First-principles data

Calculations on O in P3221, trigonal with HSE06+D3 yield a calculated density of 2.097 g/cm3, a ⟨dNN⟩ of 1.404 Å, a cell parameter a of 6.606 Å, a unit cell dimension c of 3.017 Å and an average of the 2 shortest interatomic distances from the O site of 1.404 Å. Experimentally, O2 (solid) has a density of 1.512 g/cm³ (30 K). With r2SCAN meta-GGA, we obtain for Mg5Se2STe2 in Cm a calculated density of 3.335 g/cm3, a ⟨dNN⟩ of 2.573 Å, a cell parameter a of 22.55 Å, a b of 4.310 Å, a unit cell dimension c of 6.026 Å and a conventional unit cell angle β of 105.5 deg. Calculations on LiSnGaF6 in P312, trigonal with r2SCAN meta-GGA yield a calculated density of 4.348 g/cm3, a ⟨dNN⟩ of 1.968 Å, a cell parameter a of 5.149 Å, a unit cell dimension c of 5.147 Å and an average of the 6 shortest interatomic distances from the Li site of 2.014 Å. Calculations on SiWO5 in Amm2 with r2SCAN meta-GGA yield a calculated density of 6.058 g/cm3, a ⟨dNN⟩ of 1.811 Å, a cell parameter a of 3.647 Å, a b of 3.666 Å, a unit cell dimension c of 11.97 Å and an average of the 5 shortest interatomic distances from the Si site of 1.823 Å.